When C5H11NO5 (Cc) (at 2 GPa) is calculated with HSE06+D3, the maximum first-shell bond length around hydrogen is 1.090 Å and the dilatation ΔV/V is -7.216 %.
We ran HSE06+D3 on C8H10 (P2_1/c) (at p = 4 GPa) and found that its maximum first-shell bond length around hydrogen is 1.090 Å and its dilatation ΔV/V is -19.06 %.